First-principles data

Compound, Symmetry, Theory, Result
L12 ZrIr3, Pm-3m, r2SCAN meta-GGA, ε2^inter(0.5 eV) 35; ε2^inter(0.75 eV) 38; ε2^inter(1 eV) 33; ε2^inter(1.25 eV) 44; ε2^inter(1.5 eV) 24; ε2^inter(2 eV) 21
tetragonal AsCaSn, "P4/nmm, #129", r²SCAN+rVV10, ε2^inter(0.5 eV) 2.8; ε2^inter(0.75 eV) 2.8; ε2^inter(1 eV) 5.3; ε2^inter(1.25 eV) 12; ε2^inter(1.5 eV) 6.4; ε2^inter(2 eV) 9.4
LaCo2B2, I4/mmm, r2SCAN meta-GGA, ε2^inter(3 eV) 10; ε2^inter(5 eV) 6.6
cubic Cr2MoW, "Fm-3m, #225", r2SCAN meta-GGA, ε2^inter(3 eV) 27; ε2^inter(5 eV) 18
trigonal Mo2Ru3V4, "P-3m1, #164", r2SCAN meta-GGA, ε2^inter(3 eV) 28; ε2^inter(5 eV) 12
orthorhombic Cu6SiZn5, "Cmmm, #65", r2SCAN meta-GGA, ε2^inter(3 eV) 14; ε2^inter(5 eV) 6.0
cubic Ga3Tb, "Pm-3m, #221", r2SCAN meta-GGA, ε2^inter(3 eV) 14; ε2^inter(5 eV) 5.7
monoclinic PSe2Te3Y6, "C2/m, #12", r²SCAN+rVV10, ε2^inter(0.5 eV) 33; ε2^inter(0.75 eV) 18; ε2^inter(1 eV) 18; ε2^inter(1.25 eV) 9.8; ε2^inter(1.5 eV) 14; ε2^inter(2 eV) 6.5